First-principles data

a-InGaZnO$_{4}$ cooled at a rate of 3 × 10¹² K/s, O atom (bonded to 3 Ga; 3.55 Å from the defect) at an O vacancy holding one H (charge -1; as H on metal; the missing O was bonded to 1 Ga and 3 Zn; nearest metals Zn at 2.0 Å, Ga at 2.0 Å, In at 2.1 Å, Zn at 2.8 Å and Ga at 2.9 Å) | r²SCAN (remark: not checked against measurements; a learned potential made the glass; metals trap two of the electrons, and in HSE06 such forms are almost never as stable as charge +1; without the cell's charged background, about 0.2 eV higher per unit of positive charge; with the core hole its sign may differ) | initial-state O 1s binding energy relative to the average for oxygen in the defect-free film: -0.03 eV | initial-state chemical shift of the O 1s XPS binding energy from the same atom's defect-free value: -0.37 eV